Computed values

La₃SbN₂ (space group Pmmn); G0W0@HSE06; lowest direct HSE06+G0W0 bandgap 0.32 eV; difference between the lowest direct and fundamental band gaps (E_dir − Eg) from G₀W₀ on top of HSE06 0.00 eV
Rb₃CoBr₅ (space group Pnma); r2SCAN+U+rVV10; cell volume per atom 34.2 Å3/atom
Zr₅Sn₃S (space group P6₃/mcm); r²SCAN; K0 121 GPa
CuAu-type NiPt; OFR2; ρ 16.32 g cm⁻³; total DOS at the Fermi energy 1.17 per eV per atom